At the DFT (PBEsol) level, NiAs2 (C2/c) (+2% uniaxial strain along [001]) shows a lowest optical phonon at the zone centre (negative if imaginary) of 34.76 cm⁻¹.